Calculated properties

Q: What does r2SCAN give for trigonal SnPbMgTe3 (P3m1, trigonal) (uniaxially strained by +1.5% along [0001])?
A: The atomic volume is 31.5 A^3/atom.